Compound  Space group  Case  Functional  Remark  Result  lab value
Cu2Se  P4212, no. 90  -  r2SCAN+rVV10  -  modulus of elasticity in shear 24 GPa; modulus of elasticity 58 GPa  -
OsGe  Pnma, no. 62  -  r²SCAN  -  net magnetic moment μ 0.00 Bohr magnetons per atom  -
AlSi2ON3  P21/m, no. 11  -  DD-r2SCANH  -  smallest vertical gap relative to the band gap Eg, both from DD-r2SCANH 0.00 eV  -
Tb8P2Se7  P-31m, no. 162  -  r²SCAN  -  width of the transparency window above the lowest plasmon 0.69 eV; bandwidth of hyperbolic dispersion 0.11 eV; CIELAB chroma 24; color coordinate L* 40; colour coordinate a* -3; b* value -23  -
Pb2YRuO6  C2/m, no. 12  -  r²SCAN  -  net magnetic moment μ 0.00 Bohr magnetons per atom  -
Pt2SnS6  P3m1, no. 156  -  r2SCAN+rVV10  -  net magnetic moment μ 0.00 Bohr magnetons per atom  -
Ba4P6N12S  I-43m, no. 217  -  r2SCAN+rVV10  -  formation energy -1.11 eV per atom  -
Sm5YN4  R-3m, no. 166  -  r²SCAN  4f moments left out; the magnetic order is undecided  site magnetic moment (max.) 0.25 μ_B; volume magnetization μ0M 0.00 T; absolute value of the spin polarization at EF 0.00 %; lowest energy among non-FM spin configurations, referenced to FM -3 meV per magnetic atom  -
Mg2BeTa6O11  P3m1, no. 156  -  r²SCAN  -  net magnetic moment μ 0.00 Bohr magnetons per atom  -
beta-PbF2  -  -  r²SCAN  -  r2SCAN electronic dielectric constant 3.17  electronic permittivity 2.9 (fluorite, approximate value)
Zn4Sn2SeS3Cl8  P2/c, no. 13  -  r²SCAN  -  calculated SOC-corrected band gap 1.59 eV  -
Ca11Bi2O11  C2/m  -  r²SCAN  -  width of the transparency window above the lowest plasmon 2.26 eV; bandwidth of hyperbolic dispersion 2.06 eV; CIELAB chroma 58; color coordinate L* 76; colour coordinate a* 1; b* value 58  -
BeS3  I-43m, no. 217  -  HSE06  -  calculated band gap 2.41 eV  -
Li5Sc4TiIr4InSn5  I-4, no. 82  -  r2SCANh  -  εs 29.3  -
Cu3NiO6  Cmmm  -  r2SCAN+DMFT at 600 K with no U on the anions, paramagnetic  -  lowest plasmon energy (DMFT, best-conducting or mean polarization) 6.41 eV  -
inverse perovskite Lu3InN  -  spin-orbit: if heavy  the Boltzmann equation for a metal (on r2SCAN's electron-phonon coupling, with PBEsol's spin-orbit correction)  -  phonon-limited electrical resistivity at 300 K (r2SCAN, including any spin-orbit correction) 23.46 μΩ-cm; r2SCAN electron-phonon resistivity at 300 K in the lowest-resistivity direction, including any SOC correction 23.46 μΩ-cm; r2SCAN electrical resistivity anisotropy ratio (max/min, including any SOC correction) 1.00; electron MFP at 300 K (r²SCAN, incl. SOC correction if any) 9.6 nm; Drude relaxation time at 300 K 18.6 fs; line resistivity at 8 nm linewidth and 300 K (square cross-section, r2SCAN with any spin-orbit coupling correction) 53.4 μΩ-cm  -
ZnMn3O7  R-3  -  r²SCAN  -  formation energy -1.94 eV per atom  -
AgPb2IO6  Pa-3, no. 205  -  r2SCAN+U  -  D_calc 8.18 g/cm3; E_hull (compound itself excluded from the hull) 11 meV per atom  -
Al2Te3  Cmc21, no. 36  -  r²SCAN  -  modulus of elasticity in shear 18 GPa; modulus of elasticity 44 GPa  -
Na2Pb3Cl8  C2/m, no. 12  -  r2SCAN+rVV10  -  D_calc 4.15 g/cm3; E_hull (compound itself excluded from the hull) 86 meV per atom; E_coh 3.29 eV per atom  -
Sr3PbMg2Mo2O12  P42/n  -  PBEsol  -  mean atomic volume 12.2 A^3/atom  -
Y3Zn2Al2Si4P  R3m, no. 160  -  r²SCAN  -  D_calc 4.05 g/cm3; E_hull (compound itself excluded from the hull) 25 meV per atom; E_coh 4.37 eV per atom; electronic DOS g(EF) 0.16 per eV per atom  -
BaZn2N2  I41/amd  temperature: 600, bands: hse06, carriers: holes, doping: 19  AMSET without the carriers' screening of phonons (r2SCAN's bands fitted to HSE06's, with spin-orbit coupling)  -  AMSET-calculated hole mobility μh at 600 K 5 cm² V⁻¹ s⁻¹; second-best-axis μp at 600 K computed with AMSET 7 cm² V⁻¹ s⁻¹; POP share of the total hole scattering rate at 600 K (pure crystal) 99 %; inverse hole lifetime due to polar phonons in the impurity-free crystal at 600 K 391.3 per ps; hole mobility at p = 10¹⁹ cm⁻³ and 600 K (AMSET) 5 cm² V⁻¹ s⁻¹; AMSET electrical conductivity at 600 K for a hole concentration of 10¹⁹ cm⁻³ 8 S/cm  -
RuGaAl  Fdd2, no. 43  -  Meep, on r2SCAN with the gap of HSE06  -  ER of the wire-grid polarizer (WGP) at 365 nm 45.5 dB; 365 nm transmittance as a wire-grid polarizer 61 %  -
CuNi3O4  Cmmm, no. 65  -  r2SCAN+U  -  formation energy -1.09 eV per atom  -
Rb4Pd2PoSe2S  Pmm2  -  HSE06  -  calculated band gap 1.00 eV  -
TiV2  P6/mmm, no. 191  -  r²SCAN  -  formation energy 0.14 eV per atom  -
ZnSc8Hf3Zr4N16  R3m  -  r²SCAN  -  D_calc 6.97 g/cm3; E_hull (compound itself excluded from the hull) 31 meV per atom; E_coh 6.74 eV per atom; electronic DOS g(EF) 0.18 per eV per atom  -
K2Cu3O2Cl  R-3m, no. 166  -  HSE06  -  calculated band gap 3.15 eV  -
Al2BiSb  I-42d, no. 122  -  Boltzmann equation in r2SCAN+rVV10  -  off-diagonal fraction κOD/κL at 300 K (BTE, r2SCAN) 0.50 %; anisotropy factor κ_lat(max)/κ_lat(min) at T = 300 K from the BTE with the r2SCAN meta-GGA 1.13; 300 K lattice thermal conductivity (LTC) in the lowest-κ direction from r2SCAN Boltzmann transport calculations 16.86 W/m-K; r2SCAN BTE mode-averaged phonon linewidth normalized by frequency at 300 K 0.27 %; direction-averaged lattice thermal conductivity κL at 300 K from dispersion-corrected r2SCAN 18.3 W/m-K  -
Ag6As4S9  P21, no. 4  temperature: 300  Boltzmann equation in PET-OMAD, on a structure that the potential relaxed and DFT didn't  -  average phonon linewidth-to-frequency ratio at 300 K from the Boltzmann transport equation with a machine-learned interatomic potential 18.40 %  -
Sr7LaPt2  Cmmm, no. 65  -  r²SCAN  -  mean interband contribution to Im ε between 800 and 2500 nm 28.6; volume-normalized absorption cross-section of a small spherical particle in water, averaged over λ = 700–1350 nm 7.0 μm² per μm³; volume-normalized absorption cross-section of a small spherical particle in water, averaged over λ = 400–700 nm 56.0 μm² per μm³  -